First-principles data

| crystal | space group | theory | result |
|---|---|---|---|
| BeHgS2 | P3m1 | HSE06 hybrid DFT | calculated band gap 1.82 eV |
| Ta2NbN3 | P-62m | r2SCAN meta-GGA | formation energy -1.36 eV per atom |